DFT results

We ran r2SCAN on the point defect Pb_Si in linzhiite (FeSi2) (1/16 substitution) and found that its density of states within about 0.4 eV of the Fermi level is 0.419 states/eV per atom.

When Ca3PdZn8 (space group C2/m, no. 12) is calculated with r2SCAN+SOC, the density of states within about 0.4 eV of the Fermi level is 0.396 states/eV per atom.

When a neutral Hf vacancy in Ca3YHf2As6 (space group C2/m) (36-atom cell) is calculated with vdW-DF-cx, the density of states within about 0.4 eV of the Fermi level is 0.470 states/eV per atom.

We ran HSE03+SOC on the point defect Ti_Sc (site 1 of 3) in Sc3Zr (space group C2/m, no. 12) (1/24 substitution) and found that its density of states within about 0.4 eV of the Fermi level is 1.290 states/eV per atom.

We ran r2SCAN on the point defect Bi_Se in TaPtSe2Te2 (space group P-3m1, no. 164) (1/8 substitution) and found that its density of states within about 0.4 eV of the Fermi level is 0.392 states/eV per atom.

We ran vdW-DF2 on Y4Sb3S (space group Cmmm) and found that its density of states within about 0.4 eV of the Fermi level is 0.296 states/eV per atom.

We ran PBEsol on the point defect Ni_Ag (site 3 of 5) in Ag5In3 (space group P3m1, no. 156) (1/20 substitution) and found that its density of states within about 0.4 eV of the Fermi level is 0.385 states/eV per atom.

When Ti3Ir (space group Immm) is calculated with mBEEF, the density of states within about 0.4 eV of the Fermi level is 0.990 states/eV per atom.